Computed values

Compound & Symmetry & Method & V/N [A^3/atom] \\
\hline
C1 Hf1 N4 Ti4 & R3m, No. 160 & r2SCAN & 10.1 \\